Computed values

According to DFT-LDA, Co2NiGe6 (P-3m1) (remark: doubtful) has a mean density of states in a window of roughly ±0.2 eV centred on EF of 0.291 states/eV per atom.
According to PBE+D3(BJ), MoPI (P-6m2) (under 6 GPa pressure) has a mean density of states in a window of roughly ±0.2 eV centred on EF of 0.566 states/eV per atom.
At the DFT (PBE) level, HfMoCAs (P3m1) shows a mean density of states in a window of roughly ±0.2 eV centred on EF of 0.468 states/eV per atom and an average electron speed at the Fermi level of 3.311 10⁵ m/s.
According to MS2, face-centered cubic palladium ((001) biaxial strain, ε = +2%) has a mean density of states in a window of roughly ±0.2 eV centred on EF of 1.874 states/eV per atom and an average electron speed at the Fermi level of 3.202 10⁵ m/s.
At the DFT (PBEsol) level, SnPtCo2O4 (C2/m) (+1.6% biaxial strain in the (001) plane, other dimensions held) shows a mean density of states in a window of roughly ±0.2 eV centred on EF of 0.266 states/eV per atom and a mean in-plane normal stress in the tension-positive convention of 7.519 GPa.
According to DFT (PBE), β-brass (CuZn) (-3.6% equibiaxial strain in (110), other strain components zero) has a mean density of states in a window of roughly ±0.2 eV centred on EF of 0.241 states/eV per atom, an average electron speed at the Fermi level of 13.10 10⁵ m/s, a total energy per atom referenced to zero strain of 32.61 meV/atom and a mean in-plane normal stress in the tension-positive convention of -12.23 GPa.
At the DFT (PBEsol) level, B1 indium mononitride (+0.75% [001] uniaxial strain) shows a mean density of states in a window of roughly ±0.2 eV centred on EF of 0.024 states/eV per atom, a total energy per atom referenced to zero strain of 0.413 meV/atom and a uniaxial stress (tension positive) of 1.514 GPa.
At the rSCAN level, Au3Ag3Sn2 (Pmm2) shows a mean density of states in a window of roughly ±0.2 eV centred on EF of 0.254 states/eV per atom.
At the DFT (PBEsol) level, CaGaN (P4/nmm) ((001) biaxial strain, ε = +1.6%) shows a mean density of states in a window of roughly ±0.2 eV centred on EF of 0.147 states/eV per atom, a total energy per atom referenced to zero strain of 3.957 meV/atom and a mean in-plane normal stress in the tension-positive convention of 2.581 GPa.
According to r2SCAN meta-GGA, Ta3Te5Se (Cm) has a mean density of states in a window of roughly ±0.2 eV centred on EF of 0.471 states/eV per atom.
According to DFT (PBEsol), Hf2ZrBC2 (P3m1) (+2% [0001] uniaxial strain) has a mean density of states in a window of roughly ±0.2 eV centred on EF of 0.231 states/eV per atom.
At the optB88-vdW level, TiMnPb2Si2 (C2/m) shows a mean density of states in a window of roughly ±0.2 eV centred on EF of 0.712 states/eV per atom, a spin polarisation near the Fermi level of -25.29 % and a largest local spin magnetic moment μ_spin of 3.510 μB.
According to DFT (PBE), HfZr3Si3Ge (Pm) (at the lattice parameters of HfTi3Si3Ge) has a mean density of states in a window of roughly ±0.2 eV centred on EF of 0.224 states/eV per atom.
At the r2SCAN+D3(BJ) level, TlInSSe (P4/mmm) ((100) biaxial strain, ε = +3.6%) shows a mean density of states in a window of roughly ±0.2 eV centred on EF of 0.503 states/eV per atom and an average electron speed at the Fermi level of 7.078 10⁵ m/s.
At the DFT (PBE) level, BePtSe3 (Cmcm) (under 4 GPa pressure) shows a mean density of states in a window of roughly ±0.2 eV centred on EF of 0.243 states/eV per atom.
At the WC level, Ni3Zn3GaSb (Amm2) (+2.4% biaxial strain in the (001) plane) shows a mean density of states in a window of roughly ±0.2 eV centred on EF of 0.402 states/eV per atom.
At the DFT (PBEsol) level, InSn (P63/mmc) shows a mean density of states in a window of roughly ±0.2 eV centred on EF of 0.501 states/eV per atom, an average electron speed at the Fermi level of 10.41 10⁵ m/s, a G_Hill of 8.71 GPa, a polycrystalline Young's modulus (Hill) of 24.59 GPa, an elastic stiffness c11 of 51.66 GPa and an elastic stiffness c12 of 42.00 GPa.
At the LAK level, AlWN2 (Imm2) shows a mean density of states in a window of roughly ±0.2 eV centred on EF of 0.271 states/eV per atom and an average electron speed at the Fermi level of 4.342 10⁵ m/s.
According to PW91+SOC, HfWN2 (P-6m2) has a mean density of states in a window of roughly ±0.2 eV centred on EF of 0.355 states/eV per atom and an average electron speed at the Fermi level of 2.637 10⁵ m/s.
According to optB88-vdW, RbYAl8 (C2/m) ((010) biaxial strain, ε = +0.5%) (remark: doubtful) has a mean density of states in a window of roughly ±0.2 eV centred on EF of 0.260 states/eV per atom.
At the r2SCAN meta-GGA level, ScIn3B3 (R3m) shows a mean density of states in a window of roughly ±0.2 eV centred on EF of 0.358 states/eV per atom.
According to DFT (PBE), Sr2NbSnO6 (P4/mmm) (under 6 GPa pressure) has a mean density of states in a window of roughly ±0.2 eV centred on EF of 0.382 states/eV per atom.
At the PW91 level, Cr2WMoN4 (P3m1) ((0001) biaxial strain, ε = -3%) shows a mean density of states in a window of roughly ±0.2 eV centred on EF of 0.524 states/eV per atom.
According to DFT-LDA, CoVO4 (Cmmm) has a mean density of states in a window of roughly ±0.2 eV centred on EF of 0.514 states/eV per atom.